formula & space group & case & method & remark & result \\
\hline
NbW2S5Te & Cm & -0.5% biaxial strain in the (010) plane & GFN1-xTB (tight binding) & - & density of states N(E) averaged over approximately E_F ± 0.2 eV 0.734 states/eV per atom; E_strained − E_unstrained 0.370 meV/atom; mean biaxial stress (tension positive) -0.616 GPa \\
trigonal C3 Ge1 Pb8 & P3m1 & - & HSEsol & - & calculated bandgap 0.0 eV \\
InAlS2 & C2/c & - & SevenNet-l3i5 (machine-learned potential) & doubtful: it relaxed to a cell whose proportions differ from the given one's by over 8% & formation enthalpy -0.8 eV per atom \\
tetragonal Ag1 Ni2 Pb1 & I4/mmm & - & MACE-MPA-0 (machine-learned potential) & - & cell volume per atom 16 A^3/atom \\
cubic Ga1 Mn2 Nb1 & Fm-3m & FM ordering & DFT-PBEsol & - & magnetic moment per atom 0.5 μB per atom \\
tetragonal Ge2 Ir1 Pd1 Ru4 & P-4m2 & - & mBEEF & doubtful: it includes the strain energy of another functional's geometry & formation enthalpy -0.1 eV per atom \\
cubic Be1 S4 Zn3 & P-43m & - & DFT-PBEsol & - & hole effective mass (harmonic mean over directions) 0.453 m_e; Voigt–Reuss–Hill shear modulus 40.47 GPa; isotropic Young's modulus in the Voigt–Reuss–Hill (VRH) scheme 104.5 GPa; second-order elastic constant C11 118.1 GPa; second-order elastic constant C12 65.88 GPa \\
hexagonal Ga1 La1 Sn1 & P6/mmm & - & SevenNet-0 (machine-learned potential) & - & bulk modulus B_0 44 GPa \\
trigonal Hg1 Se7 Te1 Zn7 & P3m1 & uniaxially strained by +1% along [0001] & DFT-HSE06 & - & cell volume per atom 25 A^3/atom \\
monoclinic As4 C2 Cl1 F1 La2 & Pm & at 2 GPa & DFT-PBEsol & - & cell volume per atom 19 A^3/atom \\
trigonal C6 Mo3 Ti2 W1 & P-3m1 & - & WC & - & density of states N(E) averaged over approximately E_F ± 0.4 eV 0.463 states/eV per atom \\
monoclinic Ni1 Pt1 Si4 Zr2 & Pm & (100) in-plane biaxial strain of -1.5% & PET-OMat-S (machine-learned potential) & - & E_strained − E_unstrained 3.726 meV/atom; mean biaxial stress (tension positive) -2.461 GPa \\